Simulation summary

GGA-PBEsol run on hexagonal close-packed Mg, at 1 GPa (remark: doubtful) finished: thermal expansion coefficient along the c axis at 300 K = 24.97 10⁻⁶/K; vs measured: Mg (P63/mmc) at ambient pressure: linear thermal expansion coefficient = 25.1 10⁻⁶/K (along c)